First-principles data

AgAl2 in Pmmn, #59
functional: r2SCAN meta-GGA
reflectance (450 nm): 78 %
reflectance (550 nm): 76 %
reflectance (633 nm): 80 %
reflectance (650 nm): 81 %

CeCoGe in P4/nmm, #129
functional: r2SCAN meta-GGA
absorption of a small sphere in water (400 to 700 nm): 17 μm²/μm³
absorption of a small sphere in water (700 to 1350 nm): 5.2 μm²/μm³

La5Ru2Sn in I4/mcm, #140
functional: r2SCAN meta-GGA
states at Fermi level with spin-orbit coupling: 1.06 per eV per atom

Pd6AuBi in P4/mmm, #123
functional: r2SCAN meta-GGA
interband ε2 (3 eV): 12
interband ε2 (5 eV): 5.7

rock-salt ScS
functional: r2SCAN meta-GGA
reflectance (450 nm): 31 %
reflectance (550 nm): 67 %
reflectance (633 nm): 78 %
reflectance (650 nm): 80 %

V2FeRu in P4/mmm, #123
functional: r2SCAN meta-GGA
nearest neighbours (V–Fe): 2.52 Å
nearest neighbours (V–Ru): 2.59 Å

FeSiP3O11 in R-3c, #167
functional: r²SCAN+U shifted to the HSE06 gap
refractive index at long wavelengths: 1.64
electronic permittivity: 2.69
refractive index at 589 nm: 1.66
birefringence at long wavelengths: 0.003
birefringence at 589 nm: 0.004
Abbe number: 39

Na2V(SO4)F3 in P-1, #2
functional: r²SCAN+U
bulk over shear modulus: 2.11
longitudinal sound speed: 5.32 km/s
transverse sound speed: 2.87 km/s
mean sound speed: 3.20 km/s
Debye temperature: 411 K
minimum lattice thermal conductivity: 1.1 W/(m K)

In3TaO7 in P-1, #2
functional: r²SCAN shifted to the HSE06 gap
refractive index at long wavelengths: 2.11
electronic permittivity: 4.43
refractive index at 589 nm: 2.17
birefringence at long wavelengths: 0.092
birefringence at 589 nm: 0.102
Abbe number: 23

Ti6NiSn2 in P-62m
functional: r2SCAN meta-GGA
electrons per atom (filled shells, Sn 5p): 3.2
band centre from the Fermi level (filled shells, Sn 5p): -2.99 eV

NaPbF3 in R3c
functional: r2SCAN meta-GGA
energy above hull: 19 meV/atom
cohesive energy: 4.00 eV/atom
density: 6.04 g/cm³
formation energy with spin-orbit coupling: -2.624 eV/atom

La2CrPdAs2O2 in P-4m2, #115
functional: r2SCAN meta-GGA
mean Bader charge (La): 2.01 e
mean Bader charge (Cr): 0.91 e
mean Bader charge (Pd): -0.42 e
mean Bader charge (As): -0.90 e
mean Bader charge (O): -1.35 e

LaGa3 in C2/m, #12
functional: r2SCAN meta-GGA
electrons per atom (filled shells, La 5d): 2.2
band centre from the Fermi level (filled shells, La 5d): -2.47 eV
electrons per atom (filled shells, La 4f): 0.2
band centre from the Fermi level (filled shells, La 4f): -1.77 eV
electrons per atom (filled shells, Ga 4s): 1.0
band centre from the Fermi level (filled shells, Ga 4s): -6.88 eV

La3Mg3In8 in Immm, #71
functional: r2SCAN meta-GGA
electrons per atom (filled shells, In 5p): 2.3
band centre from the Fermi level (filled shells, In 5p): -2.75 eV

LiUNbO6 in P2_1/c, #14
functional: r2SCAN meta-GGA
mean Bader basin volume (Li): 3.5 Å³
mean Bader basin volume (U): 14.3 Å³
mean Bader basin volume (Nb): 9.3 Å³
mean Bader basin volume (O): 15.6 Å³

Cs2PtPo2 in Immm, #71
functional: r²SCAN+rVV10
energy above hull: 0.0 meV/atom
cohesive energy: 3.31 eV/atom
density: 7.32 g/cm³
formation energy with spin-orbit coupling: -0.700 eV/atom

MgIr3Al2 in P4/mmm, #123
functional: r2SCAN meta-GGA
states at Fermi level with spin-orbit coupling: 0.17 per eV per atom
cohesive energy with spin-orbit coupling: 5.54 eV/atom

Ca2AgZn3Ge4 in P-4m2, #115
functional: r2SCAN meta-GGA
colour CIELAB (L*): 75
colour CIELAB (a*): 5
colour CIELAB (b*): -2
colour CIELAB (C*): 6

RbTlMn2Br8 in P-3
functional: r²SCAN+U+rVV10
formation energy: -1.10 eV/atom

La2Rh4Sn3As in P-4m2, #115
functional: r2SCAN meta-GGA
bulk modulus: 122 GPa

LaCo6Ga12 in R-3m, #166
functional: r2SCAN meta-GGA
net magnetic moment: 0.00 μB/atom

Ca5Ir in Pnma, #62
functional: r2SCAN meta-GGA
plasma frequency: 2.44 eV
rms Fermi velocity: 3.51 ×10⁵ m/s
resistivity times mean free path: 30.5 ×10⁻¹⁶ Ω m²
lowest plasma frequency: 2.42 eV
highest plasma frequency: 2.46 eV
resistivity times mean free path along best axis: 29.5 ×10⁻¹⁶ Ω m²

Fe2NiRh9 in P4/mmm, #123
functional: r2SCAN meta-GGA
states at the Fermi level: 0.96 per eV per atom

SrNiCuSi2 in I-4m2
functional: r2SCAN meta-GGA
quadrupole coupling size (Ni): 0.461 MHz
highest NQR line (Ni): 0.230 MHz
field gradient Vzz (Cu): 0.88 ×10²¹ V/m²
field gradient's asymmetry (Cu): 0.00
quadrupole coupling size (Cu): 4.66 MHz
highest NQR line (Cu): 2.33 MHz

Sr9Bi3N2 in P-3m1, #164
functional: r²SCAN+rVV10
absorption of a small sphere in water (400 to 700 nm): 7.3 μm²/μm³
absorption of a small sphere in water (700 to 1350 nm): 10 μm²/μm³

RuZn4 in I4/m, #87
functional: r2SCAN meta-GGA
mean Bader basin volume (Ru): 17.8 Å³
mean Bader basin volume (Zn): 12.6 Å³

CoPt3 in R-3m, #166
functional: r2SCAN meta-GGA
bulk modulus: 249 GPa

ScTi2Co3 in P4/mmm, #123
functional: r2SCAN meta-GGA
bulk modulus: 141 GPa

LaRuGa in Pnma, #62
functional: r2SCAN meta-GGA
volume: 20.6 Å³/atom

MnSc3Se6 in R-3, #148
functional: r²SCAN shifted to the HSE06 gap
refractive index at 589 nm (across c): 2.97
refractive index at 589 nm (along c): 3.21

Ca3Pd4 in R-3, #148
functional: r2SCAN meta-GGA
nearest neighbours (Ca–Pd): 2.86 Å
nearest neighbours (Pd–Pd): 2.88 Å

K4ZnP2S8 in P-1, #2
functional: r²SCAN+rVV10 shifted to the HSE06 gap
onset of direct absorption at 1 per μm: 3.67 eV
calculated onset above band gap: 0.14 eV
onset of direct absorption at 10 per μm: 4.67 eV
direct absorption at 589 nm: 0.00 per μm
efficiency of an ideal solar cell 0.5 μm thick by direct absorption: 0.6 %